Computed values

PdMnP in P-62m / GGA-PBEsol (remark: not the ground state) / net magnetization 0.93 μ_B/atom
calcium silicofluoride in R-3, -1% strain applied along the [0001] axis / SevenNet-l3i5+D3(BJ) (machine-learned potential) / energy relative to the unstrained structure 0.164 meV atom⁻¹ / tension-positive uniaxial stress -0.386 GPa
MgRh2S4 in Fd-3m / DD-r²SCANH / theoretical direct gap Eg,dir 1.828 eV
In2Eu in Imma / r²SCAN (remark: doubtful: it includes the strain energy of another functional's geometry) / formation enthalpy -0.61 eV atom⁻¹